Calculated properties

InP (indium phosphide) (F-43m), Se_P substitutional defect at a 30° Shockley partial with P core, Burgers vector 1/6⟨112⟩, line along ⟨110⟩, glide plane (111), core structure: glide set, with its core atoms paired along the line, one defect per 16.7 Å of line | r²SCAN | distance from Se to its nearest atom (in the bulk, charge +1): 2.73 Å | Löwdin charge of Se (in the bulk, charge +1): -0.18 e